Simulation summary

## Ag₂GeS₃ [Cmc2₁]
HSE06+D3 results
net magnetic moment μ: 0.0 μB/atom

## Tb3Al [Pm-3m], (110) surface
r²SCAN results
workfunction: 2.7 eV

## MgTa₂N₃ [P6₃/mcm]
LDA results
E_f: -1.6 eV/atom

## M′-NdTaO₄
HSE06 results
remark: 4f levels left out
calculated Eg: 5.6 eV

## Li2BaTe2 [I4/mmm], (103) surface
r²SCAN results
surface energy per unit area: 0.3 J/m^2

## AlTeI [P2₁/c]
HSE06 results
calculated lowest direct bandgap: 3.28 eV
calculated energy gap including spin-orbit interaction: 2.87 eV

## TaMnIr₂ [I4/mmm]
r²SCAN results
net magnetic moment μ: 0.0 μB/atom

## hcp Ni [P63/mmc], (10-10) surface
r²SCAN results
surface energy per unit area: 2.2 J/m^2
measured: Ni (Fm-3m): mean surface energy = 2.28 J/m² (crystal-vapor)

## Heusler Au₂ZrIn [Fm3̄m]
PBEsol results
density: 13.14 g cm⁻³
formation energy with respect to competing phases: 10 meV per atom
N(EF): 0.32 per eV per atom

## tetragonal Nb₅Ge₃
r²SCAN+rVV10 results
compression modulus: 198 GPa

## La2Pd5Cu5 [Cmmm]
r²SCAN results
volume: 17 Å3/atom

## ZrAl3-type Pd₃In
r²SCAN results
volume: 16 Å3/atom